{"compound": "Ag2 Cd1 In2 Sn1", "space_group": "Fmm2, orthorhombic", "method": "r2SCAN+rVV10", "shear modulus [GPa]": 17, "elastic modulus (E) [GPa]": 47}
{"compound": "Se1 Te1 Ti1", "space_group": "P21/m, monoclinic", "method": "r2SCAN+D4", "shear modulus [GPa]": 18, "elastic modulus (E) [GPa]": 44}
{"compound": "H1 K1 S1", "space_group": "P21/m, monoclinic", "method": "r2SCAN+rVV10", "shear modulus [GPa]": 8, "elastic modulus (E) [GPa]": 21}
{"compound": "Cd6 Si1 Te8", "space_group": "F-43m, cubic", "method": "r2SCAN+rVV10", "shear modulus [GPa]": 13, "elastic modulus (E) [GPa]": 33}
{"compound": "Ca5 Si3", "space_group": "I4/mcm, tetragonal", "method": "GGA-PBEsol", "shear modulus [GPa]": 29, "elastic modulus (E) [GPa]": 71}
{"compound": "PbGe2O6", "space_group": "P42/mnm", "method": "r2SCAN meta-GGA", "shear modulus [GPa]": 96, "elastic modulus (E) [GPa]": 250}
{"compound": "Bi3 In1 Te4", "space_group": "R-3m, rhombohedral", "method": "r2SCAN+rVV10", "shear modulus [GPa]": 13, "elastic modulus (E) [GPa]": 35}
{"compound": "Se7 Sn5", "space_group": "C2/m, monoclinic", "method": "r2SCAN meta-GGA", "shear modulus [GPa]": 16, "elastic modulus (E) [GPa]": 40}
{"compound": "B2 Cd2 O5", "space_group": "P-1, triclinic", "method": "r2SCAN meta-GGA", "shear modulus [GPa]": 33, "elastic modulus (E) [GPa]": 90}
{"compound": "wurtz-stannite Ag2HgGeS4", "space_group": "Pmn21, orthorhombic", "method": "r2SCAN meta-GGA", "shear modulus [GPa]": 15, "elastic modulus (E) [GPa]": 42}
{"compound": "In2 Li3", "space_group": "R-3m, rhombohedral", "method": "r2SCAN meta-GGA", "shear modulus [GPa]": 26, "elastic modulus (E) [GPa]": 63}
{"compound": "pyrite-type RuS2", "method": "r2SCAN+rVV10", "shear modulus [GPa]": 134, "elastic modulus (E) [GPa]": 326}
{"compound": "Fe1 Hg8 Se12 Zn3", "space_group": "P1, triclinic", "method": "r2SCAN+rVV10", "shear modulus [GPa]": 16, "elastic modulus (E) [GPa]": 45}
{"compound": "beta-MoSi2", "method": "r2SCAN meta-GGA", "shear modulus [GPa]": 165, "elastic modulus (E) [GPa]": 397, "measured": "MoSi2 (I4/mmm): Young's modulus = 406 GPa (ceramic, 95% dense); MoSi2 (tetragonal, I4/mmm): shear modulus = 166.5 GPa (sample density 6.041 g/cm3, about 97% dense)"}
{"compound": "F6 O9 Si2 Ti1 Y4", "space_group": "Cmcm, orthorhombic", "method": "r2SCAN+rVV10", "shear modulus [GPa]": 62, "elastic modulus (E) [GPa]": 161}
{"compound": "Au2 Pt3", "space_group": "R-3m, rhombohedral", "method": "r2SCAN meta-GGA", "shear modulus [GPa]": 42, "elastic modulus (E) [GPa]": 120}